Compound	Symmetry	System	Functional	Remark	Solute-vacancy binding energy (positive if they attract) [eV]
OsAl	Pm-3m	In migration by the vacancy mechanism, on Al's site, paired with a vacancy of Al	PBEsol on r²SCAN geometries	not checked against measurements; in the lowest pair an atom of Os has filled the Al vacancy and left its own site empty	0.63
Nb$_{4}$N$_{3}$	I4/mmm, #139	vacancy-mediated migration of Ti, Nb-site substitutional–vacancy pair, vacancy also on the Nb site	optB86b-vdW on r²SCAN geometries	not checked against measurements	0.00
Ti$_{3}$SiC$_{2}$ (titanium silicon carbide)	P6$_{3}$/mmc, #194	vacancy-mediated migration of Na, Si-site substitutional–vacancy pair, vacancy also on the Si site	PBEsol on r²SCAN geometries	not checked against measurements	-0.04
Ta$_{2}$N (ditantalum nitride)	P-31m, #162	vacancy-mediated migration of Ir, Ta-site substitutional–vacancy pair, vacancy also on the Ta site	DFT-r2SCAN	not checked against measurements	0.33